First-principles data

HfZr2Ag (P4/mmm) by DFT-LDA → density of states within about 0.4 eV of the Fermi level 0.869 states/eV per atom
LaRu4B4 (P4_2/n) by r²SCAN → density of states within about 0.4 eV of the Fermi level 0.505 states/eV per atom
Ti3Sn (Pm-3n) by GGA-PBEsol → density of states within about 0.4 eV of the Fermi level 1.502 states/eV per atom
CoNi2Cu (I-4m2), neutral Cu-on-Ni antisite (site 1 of 2), 36-atom cell by BEEF-vdW → density of states within about 0.4 eV of the Fermi level 1.131 states/eV per atom, spin polarisation near the Fermi level -67.54 %, net spin moment of the cell 24.04 μB, largest spin moment on one atom 1.687 μB
Mo3NiB3 (Cmcm), C substituting for B (next to 2 B), 1 in 18 by r²SCAN → density of states within about 0.4 eV of the Fermi level 0.371 states/eV per atom
bcc molybdenum by MS1 → density of states within about 0.4 eV of the Fermi level 0.624 states/eV per atom
ScRuNiSi2 (I-4m2), Si_Ni[0], 25-atom supercell by r²SCAN → density of states within about 0.4 eV of the Fermi level 0.469 states/eV per atom
FeAl3Si2 (I4cm), Co substituting for Fe, 1 in 4 by r²SCAN → density of states within about 0.4 eV of the Fermi level 0.231 states/eV per atom